DFT results

At the LAK level, AlW3 (space group Fm-3m) shows a DOS(E_F) of 0.753 states/eV per atom. At the DFT-PBEsol level, CdMnS2 (space group P-3m1) (remark: not the ground state) shows a magnetization M of 1.24 Bohr magnetons per atom. At the DFT-PBE level, InAl5Sb6 (space group P31m) (-2.4% biaxial strain in the (10-10) plane) shows a lattice parameter c of 7.131 Å, a density of 4.494 g cm⁻³, an average nearest-neighbor distance of 2.672 Å, a shortest Al–neighbor distance in the first coordination shell of 2.645 Å, a first-shell Al bond distance (max.) of 2.699 Å and an out-of-plane strain normal to (10-10) of 1.736 %. According to rev-vdW-DF2, ScGe2SbTe5 (space group P3m1) has a cell length a of 4.215 Å, a lattice parameter c of 17.06 Å, a density of 6.010 g cm⁻³, an average nearest-neighbor distance of 2.932 Å, a shortest Sb–neighbor distance in the first coordination shell of 2.975 Å and a first-shell Sb bond distance (max.) of 3.261 Å. According to DFT-PBE, rutile ZnF2 (space group P4_2/mnm) has a calculated band-gap energy of 3.51 eV. As measured, it has a band gap of 7.0 eV. According to DFT-PBEsol, hexagonal diamond Sn has a density of 5.658 g cm⁻³, an average nearest-neighbor distance of 2.825 Å, a cell length a of 4.612 Å, a lattice parameter c of 7.565 Å and an avg. NN distance at the Sn site (4 neighbors) of 2.828 Å. As measured, Sn (body-centred tetragonal, I41/amd) has a density of 7.28 g/cm³. At the DFT-PBEsol level, MnPdCoCu5 (space group Pmm2) shows a volume per atom of 11.9 Å³/atom. At the DFT (r2SCAN) level, BaPbHf2O6 (space group P4/mmm) (-0.8% biaxial strain in the (001) plane) shows an electron effective mass m* of 0.66 m_e. At the PET-OMat-S (machine-learned potential) level, MgO2 (space group P4_2/mnm) shows a volume per atom of 12.2 Å³/atom. At the DFT-PBE level, TiPtS2Se2 (space group P3m1) shows a density of states within about 0.2 eV of the Fermi energy of 0.342 states/eV per atom. At the hybrid DFT (HSE06) level, an atomically thin sheet of NiO8Cl2 (+1% biaxial strain in its plane) shows an E_vac − E_CBM of 4.47 eV. At the GLLB-SC level, an atomically thin sheet of ordered SnS0.5Se0.5 (on the lattice of Ge2SSe) shows a calculated band-gap energy of 1.83 eV.